At the r2SCAN+rVV10 level, Al<sub>2</sub>Co<sub>5</sub>Nb<sub>4</sub>Ni [Amm2, No. 38] shows an E<sub>form</sub> of -0.23 eV per atom. At the DFT (PBEsol) level, AsScSr (100) [P4/nmm, No. 129] (10.6 Å slab) shows a density of states N(E) averaged over approximately E<sub>F</sub> ± 0.2 eV of 0.848 states/eV per atom. According to r2SCAN+SOC, Ru<sub>3</sub>Si<sub>2</sub>Ta [P4/mmm, No. 123] has a density of states N(E) averaged over approximately E<sub>F</sub> ± 0.2 eV of 0.503 states/eV per atom. At the HSE06 hybrid DFT level, In2AlBAs4 [Amm2] shows a calculated energy band gap of 0.25 eV.